Crystal; Space group; Case; Theory; Remark; Result
gaseous HfCp2(OH)⁻; -; singlet, anion of: bis(cyclopentadienyl)(hydroxo)hafnium; ωB97X-D3(BJ); "more diffuse functions might bind the anion more; the ion is at best metastable"; zero-point energy 4.853 eV
TaN; P-6m2; WC-type structure, in compression along [0001], other stresses relaxed; r2SCAN; past the first instability in r2SCAN; "shortest Ta-N distance (among the unstrained crystal's neighbours, at the highest stress) 2.14 Å; longest Ta-N distance (among the unstrained crystal's neighbours, at the highest stress) 2.14 Å"